Computed values

- InGa₂NAs₂ (P3m1, trigonal): PBE (remark: doubtful: it includes the strain energy of another functional's geometry) formation energy 0.0 eV/atom
- ordered AgAl₀.₅Ga₀.₅Se₂ (I4̄, tetragonal): PET-OMAD-S+D3(BJ) (machine-learned potential) formation energy -0.4 eV/atom
- hafnium silicide HfSi₂ (Fm3̄m, cubic): PET-MAD-S 1.6 (machine-learned potential) formation energy 0.3 eV/atom
- La2FeAlO6 (Fm-3m): LDA formation energy -3.2 eV/atom